[HISS] Sr2Zn3Ga4Si [P-4m2]: density of states within about 0.4 eV of the Fermi energy = 0.267 states/eV per atom
[r²SCAN+SOC] tetragonal SnCa4P [P4/mmm, No. 123], neutral vacancy on the Sn sublattice (VSn), simulation box of 24 atoms: density of states within about 0.4 eV of the Fermi energy = 0.486 states/eV per atom